1. amorphous Ga-Zn mixed oxide with a molar Ga-to-Zn ratio of 5:1, Zn atom (bonded to 4 O; 3.67 Å from the defect) at interstitial H (charge -1; as H on metal; nearest metals Ga at 1.6 Å, Zn at 1.9 Å, Ga at 3.0 Å, Ga at 3.2 Å and Ga at 3.2 Å): r²SCAN (remark: such values missed their lab check; a learned potential made the glass; usually not the lowest form at this charge) zinc-67 quadrupolar coupling C_Q 33.8 MHz, EFG asymmetry parameter η 0.68
2. amorphous Ga-Zn mixed oxide with a molar Ga-to-Zn ratio of 1:2, Zn atom (bonded to 4 O; 3.35 Å from the defect) at interstitial H (charge -1; as H on metal; nearest metals Zn at 1.7 Å, Ga at 1.8 Å, Ga at 2.7 Å, Zn at 2.8 Å and Zn at 3.0 Å): HSE06 on r²SCAN geometries (remark: such values missed their lab check; a learned potential made the glass; usually not the lowest form at this charge; includes a lasting rearrangement of the glass) zinc-67 quadrupolar coupling C_Q 17.6 MHz
3. In-Ga-Zn oxide (amorphous, 1:1:4 metal atomic ratio), Zn atom (bonded to 3 O and 1 H; to 4 O without the defect; 1.67 Å from the defect) at an O vacancy holding two H (charge 0; as two H on metals; the missing O was bonded to 2 In and 2 Zn; nearest metals In at 2.0 Å, Zn at 2.1 Å, Zn at 2.2 Å, In at 2.9 Å and Ga at 3.1 Å): HSE06 on r²SCAN geometries (remark: such values missed their lab check; a learned potential made the glass) zinc-67 quadrupolar coupling C_Q 28.8 MHz
4. In-Ga-Zn oxide (amorphous, 3:2:1 metal atomic ratio), Zn atom (bonded to 4 O at 1.91 to 2.12 Å), melt-quench model no. 4, without defects: LAK on r²SCAN geometries (remark: such values missed their lab check; a learned potential made the glass) zinc-67 quadrupolar coupling C_Q 32.7 MHz